Task: estimate the r²SCAN+rVV10 result for initially bare wurtzite ZnO(10-10), after replacing 3.0 O per nm² by S (1.34 nm² cell) (remark: from a provisional projection).
Answer: pre-modification mean ICOHP of the back bonds to O that survive, at surface Zn that becomes bonded to 1 added S -2.03 eV and mean ICOHP per intact Zn–O back bond in the modified surface, surface Zn carrying 1 added S -2.02 eV

Task: estimate the DD-PBE0 on HSE06 geometries result for C on Si's site next to a vacancy of Si in β-Si3N4 (P63/m) (charge 0, spin 1, about C1 symmetry, nucleus: C with 3 N at 1.28 to 1.43 Å, part of the defect, 3.46 Å from the atom with the most spin) (remark: the ground state is unsure).
Answer: ¹³C isotropic hyperfine parameter a$_{iso}$ -1.11 MHz, axial component b of the carbon-13 hyperfine tensor (A∥ = a + 2b) 0.26 MHz and Voronoi spin population of the atom 0.000 electrons

Task: estimate the ωB97M-V/SMD//B3LYP-D4 result for the rupture of the Si–N bond of Si(OH)$_{3}$-NH$_{2}$ (a model cluster for silicon nitride) by a water molecule with the aid of ethane-1,2-diamine in aqueous solution (explicit solvation by 3 further H2O, 1 mol dm⁻³ etchant, by an associative mechanism) (remark: this method missed its lab check; ωB97M-V's Si-N barriers are far below those from measured etch rates).
Answer: electronic part (gas phase) of the Gibbs activation barrier at 25 °C -34.2 kJ/mol, implicit-solvent correction to the activation free energy at 25 °C 12.9 kJ/mol, zero-point correction to the Gibbs free energy barrier at 25 °C 13.3 kJ/mol, thermal enthalpy contribution to the Gibbs free energy of activation at 25 °C -1.2 kJ/mol and −TΔS‡ at 25 °C 51.1 kJ/mol

Q: What does r²SCAN-D4//ωB97X-D3(BJ) give for the gas-phase dissociative ionization e⁻ + SiH2(SMe) → SiH(SMe) + H⁺ + 2 e⁻ (remark: not checked against measurements)?
A: The thermochemical threshold at 0 K is 16.01 eV.

Task: estimate the BEEF-vdW on rev-vdW-DF2 geometries result for an ordered monolayer of the aminosilane C15H35NOSi (O-H* + R-SiMe2(NMe2) → O-SiMe2R* + HNMe2, R = 11-hydroxyundecyl) on α-quartz SiO2(0001) with 9.7 geminal silanols per nm² (1.95 molecules per nm², 2 per cell) (remark: this kind of calculation missed its lab check; such changes were mostly too negative).
Answer: vacuum level shift ΔE$_{vac}$ on coating, excluding band bending -0.68 eV

Q: What does harmonic transition-state theory on rev-vdW-DF2 give for the reaction MoF4* → MoF3* + F* on Si-terminated Mo3Si(110) (remark: this method missed its lab check on barriers)?
A: The log10 of the reverse rate constant in s⁻¹ at 300 °C, per site at unit coverages is 7.3.

Task: estimate the ωB97M-V//r²SCAN+rVV10 result for Si(nPr)Cl3 adsorbed on hydroxylated monoclinic ZrO2(-111), with 4.5 bridging OH per nm² (coverage 0.75 per nm², reacted: split into SiC3H7Cl2 (on O and Zr) and Cl (on Zr), 1 Si-Cl bond opened) (remark: not checked against measurements; other products may be lower).
Answer: adsorption energy of the reacted state relative to the gas-phase molecule (negative if exothermic) -2.60 eV

Q: What does r2SCAN give for Ge-doped SnO$_{2}$ (P42/mnm, 4.17% of Sn sites substituted, 1.1×10²¹ cm⁻³) (periodically doped with neutral impurities, r2SCAN cell parameters from before doping, excluding SOC) (remark: not checked against measurements)?
A: The ratio of doped to pristine conduction band velocity where E$_{F}$ would lie with one electron per dopant, corrected for the array's zone folding is 1, the conduction-band unfolding weight at the nominal Fermi energy for one electron per impurity is 99 %, the projection of the conduction band onto Ge atoms at the Fermi energy for one electron per dopant atom is 2.6 % and the site-projected conduction-band weight (replaced atom, before doping, at the level reached with one electron per dopant) is 2.2 %.

Q: What does harmonic transition-state theory on r²SCAN+rVV10//rev-vdW-DF2 give for Al(N(CH$_{3}$)$_{2}$)I* → AlI* + N(CH$_{3}$)$_{2}$* on the Al-terminated Al$_{3}$Ti(110) surface (remark: the same calculation in rev-vdW-DF2 missed its lab check on barriers)?
A: The base-10 logarithm of the forward reaction rate constant in s⁻¹ at 200 °C is 2.2, the base-10 logarithm of the forward reaction rate constant in s⁻¹ at 300 °C is 4.1, the base-10 logarithm of the forward reaction rate constant in s⁻¹ at 400 °C is 5.5 and the log10 of the reverse rate constant in s⁻¹ at 300 °C, per site at unit coverages is 8.1.

Task: estimate the B2GP-PLYP-D3(BJ)//ωB97X-D3(BJ) result for the gas-phase ion-pair formation e⁻ + ZrCl2(OH)2 → ZrCl(OH)2⁺ + Cl⁻ + e⁻ (remark: not checked against measurements).
Answer: thermochemical threshold at 0 K 8.45 eV

Q: What does r²SCAN with semicore states give for the 91 O atoms in amorphous In-Ga-Zn oxide (In:Ga:Zn = 2:1:2) (defect-free, quenched sample 3) (remark: such values missed their lab check; a learned potential made the glass)?
A: The mean absolute ¹⁷O NQCC (C_Q) over all O nuclei is 3.12 MHz, the site-averaged magnitude of the ¹⁷O NMR quadrupolar coupling C_Q (28 sites with 3 metal atoms in the first coordination shell) is 4.47 MHz and the site-averaged magnitude of the ¹⁷O NMR quadrupolar coupling C_Q (62 sites with 4 metal atoms in the first coordination shell) is 2.51 MHz.

Task: estimate the rev-vdW-DF2 result for atomic F adsorbed on Ir(211).
Answer: change in zero-point energy upon adsorption 0.04 eV, adsorbate net charge from Bader charge analysis -0.59 e, ΔWF on adsorption, 1.09 nm² per adsorbate 0.21 eV and ω$_{max}$ of the adsorbate (harmonic) 384 cm⁻¹

Task: estimate the r²SCAN on HSE06 geometries result for Na substituting for Ga (Na$_\text{Ga}$) in beta-gallium oxide (C2/m) (charge -1, spin 1/2, on the Ga site with 6 O at a mean 2.00 Å, about C1 symmetry, nucleus: Ga with 6 O at 1.94 to 2.07 Å, 4.45 Å from the atom with the most spin).
Answer: ⁶⁹Ga quadrupole coupling constant 11.9 MHz and Voronoi spin population of the atom 0.001 electrons

Task: estimate the scalar-relativistic r²SCAN result for a neutral Ca atom interacting with a neutral Cs atom in vacuum (lowest electronic state found, unrestricted calculation).
Answer: ⟨S²⟩ value at R = 0.6 Å 0.76, ⟨S²⟩ value at R = 0.7 Å 0.75, ⟨S²⟩ value at R = 0.8 Å 0.75, ⟨S²⟩ value at R = 0.9 Å 0.76, ⟨S²⟩ value at R = 1 Å 3.76 and ⟨S²⟩ value at R = 1.1 Å 8.76

Q: What does r²SCAN with semicore states give for an O atom (bonded to 2 In and 1 Ga at 1.89 to 2.17 Å) in In-Ga-Zn oxide (amorphous, 1:2:1 metal atomic ratio) (pristine, quenched model 2) (remark: such values missed their lab check; a learned potential made the glass)?
A: The C_Q(¹⁷O) is 3.94 MHz.

Task: estimate the rev-vdW-DF2 result for AlCl adlayer on the W(110) surface (supercell area of 1.14 nm²).
Answer: work function at an adsorbate density of 10.5 nm⁻² 5.00 eV, mean Bader charge per adsorbate at 10.5 per nm² 0.57 e, work function at an adsorbate density of 12.3 nm⁻² 5.25 eV and mean Bader charge per adsorbate at 12.3 per nm² 0.59 e

Q: What does r²SCAN+rVV10 give for the reaction H* + H* → H2(g) (recombinative desorption) at the two atoms of one dimer (Si-H and Ge-H) on unrelaxed (coherent) Si$_{0.5}$Ge$_{0.5}$(001)-(2×1) layer with the in-plane lattice of Si, −2.0% strain, H-terminated surface (2.36 nm² supercell) (remark: not checked against measurements; one random arrangement of the alloy; other bonds change too; the surface rearranged as it relaxed)?
A: The energy of reaction to the separated products is 1.77 eV, the E$_{rxn}$, adsorbed final state, no desorption is 1.72 eV and the desorption energy of the gaseous product is 0.05 eV.

Task: estimate the r2SCAN result for W substituting for In (W$_\text{In}$) in IGZO (P2/m) (Ga and Zn ordered in rows, charge +3, on the In site with 6 O at 2.15 to 2.21 Å, atom: W with 6 O at 1.87 to 2.04 Å, part of the defect).
Answer: QTAIM atomic charge of W in the ground state 3.07 e

Q: What does HSE06 ΔSCF on r²SCAN geometries give for a Zn atom (neighbours O at 1.94, 1.96, 1.98 and 2.02 Å; nearest metal Zn at 2.92 Å) in amorphous In-Zn oxide (In:Zn = 1:3) (defect-free, quenched sample 2) (remark: not checked against measurements; a learned potential made the glass)?
A: The Zn 2p BE shift vs. mean Zn BE of the defect-free film is 0.13 eV.

Task: estimate the r²SCAN+rVV10 result for a bilayer of α-In2Se3 (fourfold side down) on α-In2Se3 (fourfold side up) midway between AcBbA BcCaB and AcBbA CaAbC stacking (vertical pressure P$_{z}$ = 8 GPa, site labels in bottom-up order, uppercase anions) (remark: not checked against measurements; a layer's own planes slip at some shifts, so it may keep its form only by symmetry; the stacking is a saddle in r2SCAN+rVV10 once the layers' own planes may shear).
Answer: energy (enthalpy) relative to AcBbA BcCaB stacking 98.20 meV per unit cell and spacing of the atomic planes bounding the van der Waals gap 2.558 Å

Task: estimate the LDA result for P42/nmc Hf$_{0.5}$Zr$_{0.5}$O$_{2}$ containing 12.5 cation% Al, 6.25 cation% Si and compensating vacancies on 3.12% of O sites (no applied stress, one SQS realization with cell contents Hf$_{13}$Zr$_{13}$Al$_{4}$Si$_{2}$O$_{62}$) (remark: not checked against measurements; the tetragonal cell is distorted, and is tetragonal only on average).
Answer: ⟨ε$_{∞}$⟩ 4.91

Task: estimate the B2GP-PLYP-D3(BJ)//ωB97X-D3(BJ) result for the reaction Ir(SiH$_{3}$)(CO)(g) + e⁻ → Ir(SiH$_{3}$)⁻(g) + CO⁺(g) + e⁻ (remark: not checked against measurements).
Answer: thermochemical threshold at 0 K 14.90 eV

Q: What does ωB97X-D3(BJ) give for gaseous Nb(NH2)⁻ (quartet, anion of: amidoniobium)?
A: The ω_1 (harmonic, 6 modes in ascending order) is 387 cm⁻¹, the ω_2 (harmonic, 6 modes in ascending order) is 491 cm⁻¹, the ω_3 (harmonic, 6 modes in ascending order) is 584 cm⁻¹, the ω_4 (harmonic, 6 modes in ascending order) is 1543 cm⁻¹, the ω_5 (harmonic, 6 modes in ascending order) is 3501 cm⁻¹ and the ω_6 (harmonic, 6 modes in ascending order) is 3590 cm⁻¹.

Task: estimate the ωB97M-V result for the gas-phase reaction Se(OiPr)2 + NH3 → Se(NH2)(OiPr) + iPrOH.
Answer: transition-state imaginary wavenumber (magnitude) 278 cm⁻¹, breaking N-H bond length in the transition state 1.529 Å, breaking Se-O bond length in the transition state 2.054 Å, O···H separation in the TS structure for the nascent bond 1.046 Å and Se···N separation in the TS structure for the nascent bond 2.082 Å